Task: estimate the SevenNet-l3i5 (machine-learned potential) result for the (111) face of cubic SmTl3 in Pm-3m, #221 (8.2 Å film).
Answer: specific surface energy 0.4 J m-2

Task: estimate the HSE result for the (001) surface of ZnVO3 in Pnma (10.1 Å film) (remark: doubtful).
Answer: calculated Eg 0.5 eV